Simulation summary

| Formula | System | Method | Remark | Areal density of Mg(film)–Ir(electrode) contacts [per nm²] | Shortest Mg(film)–Ir(electrode) distance [Å] | Mean contact distance d(Mg_film–Ir_electrode) [Å] |
|---|---|---|---|---|---|---|
| short-circuited IrAl(001)/Zn0.67Mg0.33O(0001)/IrAl(001) capacitor with a wurtzite film and Ir-terminated electrodes | 8 cation planes thick, ordered alloy with zigzag chains of the rarer cation, CsCl-type IrAl strained to fit the film, abrupt single-domain model, at the interface that the polarization points away from | r2SCAN+rVV10 | not checked against measurements; the electrode is strained by up to 6.2% | 7.3 | 2.92 | 3.09 |